{"compound": "ordered Sn₀.₁₈₇₅Ge₀.₁₈₇₅Si₀.₆₂₅", "space_group": "Cm, no. 8", "system": "Ga_Ge center (site 1 of 3), sublattice concentration 1/6", "method": "r²SCAN", "substitution energy E_sub [eV]": 0.16}
{"compound": "Mo₂ReTe₈V", "space_group": "Imm2, no. 44", "system": "Va_Te⁰ center (site 3 of 4), 24-site supercell, all Δμ = 0 relative to the elemental phases", "method": "SCAN+rVV10", "remark": "doubtful: it includes the strain energy of another functional's geometry", "formation energy E_f [eV]": 2.99}
{"compound": "ordered Sn₀.₅Si₀.₅", "space_group": "P2₁, no. 4", "method": "HSE", "mass density [g/cm³]": 5.052, "average nearest-neighbor distance [Å]": 2.491, "lattice constant a [Å]": 6.152, "unit cell dimension b [Å]": 7.562, "unit-cell parameter c [Å]": 6.224, "conventional-cell β [deg]": 90.35}
{"compound": "Br₂H₂O₂PbSr", "space_group": "Cm, no. 8", "system": "(010) slab, 10.1 Å thick film", "method": "TM", "ionisation energy [eV]": 5.51}
{"compound": "As₂Cr", "space_group": "Cmc2₁, no. 36", "system": "(110) slab, 8.8 Å thick film", "method": "GGA-PBEsol", "remark": "doubtful", "magnetic moment [Bohr magnetons per atom]": 0.24}
{"compound": "CrCs₂F₆", "space_group": "Fm3̄m, no. 225", "system": "(110) slab, 9.4 Å thick film", "method": "HSE", "CBM depth below vacuum [eV]": 5.67}
{"compound": "C₆NbTa₂W₃", "space_group": "Cm, no. 8", "system": "Hf_W center (site 2 of 3), sublattice concentration 1/6", "method": "rSCAN", "remark": "doubtful: it includes the strain energy of another functional's geometry", "substitution energy E_sub [eV]": 0.23}
{"compound": "Ba₉K₉Sb₈Te", "space_group": "R3m, no. 160", "system": "two dopants in close proximity", "method": "PET-OMAD-S (machine-learned potential)", "defect–defect interaction energy (negative if attractive) [eV]": 0.208}